Sc₂HfIr₂ in P3̄m1, #164 was studied in BLYP, where its DOS within ~0.2 eV of EF equals 0.618 states/eV per atom.
LaRuC₂ in Amm2, #38 was studied in DFT-r2SCAN, where its calculated E_gap equals 0.00 eV.